When La2IrNi2 in Immm is calculated with r2SCAN, the calculated band gap is 0.00 eV.